{"formula": "orthorhombic PdBaSi₂", "sg": "#59", "xc": "DFT (r2SCAN)", "elastic constant C44 [GPa]": 39.3, "elastic constant C55 [GPa]": 8.1, "elastic constant C66 [GPa]": 41.4}
{"formula": "tetragonal Co₂EuAs₂", "sg": "#139", "xc": "DFT (r2SCAN)", "elastic constant C11 [GPa]": 204, "elastic constant C12 [GPa]": 32.4, "elastic constant C13 [GPa]": 62.8, "elastic constant C33 [GPa]": 91.9, "elastic constant C44 [GPa]": 61.2, "elastic constant C66 [GPa]": 57.7}
{"formula": "CaAlF5", "sg": "P21/c", "xc": "DFT (r2SCAN)", "elastic constant C46 [GPa]": 8.7}
{"formula": "monoclinic DyO₂H₂Cl", "sg": "#11", "xc": "r2SCAN+rVV10", "elastic constant C44 [GPa]": 42.2, "elastic constant C55 [GPa]": 12.6, "elastic constant C66 [GPa]": 59.6, "elastic constant C15 [GPa]": -17.7, "elastic constant C25 [GPa]": 9.6, "elastic constant C35 [GPa]": -10.8}
{"formula": "rhombohedral CrMn₄S₈", "sg": "#166", "xc": "DFT (r2SCAN)", "elastic constant C11 [GPa]": 124, "elastic constant C12 [GPa]": 37.0, "elastic constant C13 [GPa]": 32.6, "elastic constant C33 [GPa]": 92.5, "elastic constant C44 [GPa]": 35.6, "elastic constant C14 [GPa]": -2.4}
{"formula": "monoclinic NbScCa₂O₆", "sg": "#12", "xc": "DFT (r2SCAN)", "elastic constant C46 [GPa]": -0.8}
{"formula": "monoclinic CaNaB₅O₉", "sg": "#14", "xc": "DFT (r2SCAN)", "elastic constant C46 [GPa]": 6.9}
{"formula": "monoclinic ordered CdSiAs₀.₅P₁.₅", "sg": "#5", "xc": "DFT (r2SCAN)", "elastic constant C44 [GPa]": 51.2, "elastic constant C55 [GPa]": 33.8, "elastic constant C66 [GPa]": 54.7, "elastic constant C15 [GPa]": -18.2, "elastic constant C25 [GPa]": 3.2, "elastic constant C35 [GPa]": 10.1}
{"formula": "rhombohedral Mo₆YSe₈", "sg": "#148", "xc": "DFT (r2SCAN)", "elastic constant C11 [GPa]": 109, "elastic constant C12 [GPa]": 48.1, "elastic constant C13 [GPa]": 57.2, "elastic constant C33 [GPa]": 208, "elastic constant C44 [GPa]": 46.0, "elastic constant C14 [GPa]": 12.4}
{"formula": "monoclinic IrCoS₄", "sg": "#14", "xc": "DFT (r2SCAN)", "elastic constant C11 [GPa]": 307, "elastic constant C12 [GPa]": 45.0, "elastic constant C13 [GPa]": 47.8, "elastic constant C22 [GPa]": 313, "elastic constant C23 [GPa]": 58.7, "elastic constant C33 [GPa]": 310}
{"formula": "triclinic C₅H₈N₂O₅", "sg": "#2", "xc": "r2SCAN+rVV10", "elastic constant C24 [GPa]": -9.7, "elastic constant C25 [GPa]": -0.5, "elastic constant C26 [GPa]": 16.6, "elastic constant C34 [GPa]": -2.0, "elastic constant C35 [GPa]": 0.9, "elastic constant C36 [GPa]": 0.8}
{"formula": "TaIrAl", "sg": "P-62m", "xc": "DFT (r2SCAN)", "elastic constant C11 [GPa]": 383, "elastic constant C12 [GPa]": 207, "elastic constant C13 [GPa]": 141, "elastic constant C33 [GPa]": 380, "elastic constant C44 [GPa]": 109}
{"formula": "Na3CrF6", "sg": "P21/c", "xc": "r2SCAN+U", "elastic constant C46 [GPa]": -1.8}
{"formula": "orthorhombic In₄Ni₂Dy₅", "sg": "#55", "xc": "DFT (r2SCAN)", "elastic constant C44 [GPa]": 45.8, "elastic constant C55 [GPa]": 54.4, "elastic constant C66 [GPa]": 43.4}
{"formula": "monoclinic AlTeSe₄", "sg": "#10", "xc": "r2SCAN+rVV10", "elastic constant C44 [GPa]": 9.3, "elastic constant C55 [GPa]": 11.1, "elastic constant C66 [GPa]": 38.2, "elastic constant C15 [GPa]": 4.9, "elastic constant C25 [GPa]": -5.2, "elastic constant C35 [GPa]": -0.1}
{"formula": "orthorhombic Fe₁₀OF₁₉", "sg": "#38", "xc": "r2SCAN+U", "elastic constant C44 [GPa]": 14.5, "elastic constant C55 [GPa]": 21.6, "elastic constant C66 [GPa]": 38.0}
{"formula": "monoclinic PtSiSb", "sg": "#14", "xc": "DFT (r2SCAN)", "elastic constant C46 [GPa]": -25.6}
{"formula": "cubic Cu₄HfMg", "sg": "#216", "xc": "DFT (r2SCAN)", "elastic constant C11 [GPa]": 202, "elastic constant C12 [GPa]": 99.2, "elastic constant C44 [GPa]": 78.0}
{"formula": "monoclinic PaTlK₂Se₄", "sg": "#10", "xc": "r2SCAN+rVV10", "elastic constant C44 [GPa]": 24.0, "elastic constant C55 [GPa]": 15.0, "elastic constant C66 [GPa]": 17.4, "elastic constant C15 [GPa]": -1.7, "elastic constant C25 [GPa]": 6.8, "elastic constant C35 [GPa]": -4.0}
{"formula": "monoclinic Zn₂Ir₄Sr₃", "sg": "#12", "xc": "DFT (r2SCAN)", "elastic constant C11 [GPa]": 122, "elastic constant C12 [GPa]": 36.8, "elastic constant C13 [GPa]": 56.6, "elastic constant C22 [GPa]": 195, "elastic constant C23 [GPa]": 85.4, "elastic constant C33 [GPa]": 173}
{"formula": "orthorhombic ordered Sn₀.₂₅Ge₀.₇₅O₂", "sg": "#71", "xc": "DFT (r2SCAN)", "elastic constant C44 [GPa]": 53.9, "elastic constant C55 [GPa]": 108, "elastic constant C66 [GPa]": 161}
{"formula": "orthorhombic MgTeO₄", "sg": "#30", "xc": "DFT (r2SCAN)", "elastic constant C44 [GPa]": 152, "elastic constant C55 [GPa]": 72.7, "elastic constant C66 [GPa]": 93.4}
{"formula": "orthorhombic AlPt₄Sc₂Si", "sg": "#38", "xc": "DFT (r2SCAN)", "elastic constant C44 [GPa]": 102, "elastic constant C55 [GPa]": 57.9, "elastic constant C66 [GPa]": 88.6}
{"formula": "rhombohedral Rh₅Ba₆O₁₅", "sg": "#155", "xc": "DFT (r2SCAN)", "elastic constant C11 [GPa]": 138, "elastic constant C12 [GPa]": 56.7, "elastic constant C13 [GPa]": 60.0, "elastic constant C33 [GPa]": 231, "elastic constant C44 [GPa]": 39.9, "elastic constant C14 [GPa]": -1.9}
{"formula": "Ba2YPdO6", "sg": "Fm-3m", "xc": "DFT (r2SCAN)", "elastic constant C11 [GPa]": 278, "elastic constant C12 [GPa]": 71.7, "elastic constant C44 [GPa]": 60.4}
{"formula": "B32 CdLi", "xc": "DFT (r2SCAN)", "elastic constant C11 [GPa]": 47.8, "elastic constant C12 [GPa]": 35.3, "elastic constant C44 [GPa]": 35.0}
{"formula": "Nb7Ru6B8", "sg": "P6/m", "xc": "DFT (r2SCAN)", "elastic constant C11 [GPa]": 517, "elastic constant C12 [GPa]": 175, "elastic constant C13 [GPa]": 204, "elastic constant C33 [GPa]": 428, "elastic constant C44 [GPa]": 200}
{"formula": "Nb2Si", "sg": "P-62m", "xc": "DFT (r2SCAN)", "elastic constant C11 [GPa]": 274, "elastic constant C12 [GPa]": 181, "elastic constant C13 [GPa]": 144, "elastic constant C33 [GPa]": 268, "elastic constant C44 [GPa]": 103}
{"formula": "tetragonal AuAg₆Pd", "sg": "#123", "xc": "DFT (r2SCAN)", "elastic constant C11 [GPa]": 146, "elastic constant C12 [GPa]": 103, "elastic constant C13 [GPa]": 104, "elastic constant C33 [GPa]": 146, "elastic constant C44 [GPa]": 54.4, "elastic constant C66 [GPa]": 52.7}
{"formula": "C14H28N4O18S2V2", "sg": "P-1", "xc": "r2SCAN+rVV10", "elastic constant C45 [GPa]": 2.9, "elastic constant C46 [GPa]": 5.7, "elastic constant C56 [GPa]": 0.4}
{"formula": "Bi2(SeO3)2(SeO4)", "sg": "C2/c", "xc": "DFT (r2SCAN)", "elastic constant C46 [GPa]": -8.8}
{"formula": "NiCr2S4", "sg": "C2/m", "xc": "DFT (r2SCAN)", "elastic constant C44 [GPa]": 70.8, "elastic constant C55 [GPa]": 59.1, "elastic constant C66 [GPa]": 38.9, "elastic constant C15 [GPa]": -4.9, "elastic constant C25 [GPa]": 15.7, "elastic constant C35 [GPa]": 7.7}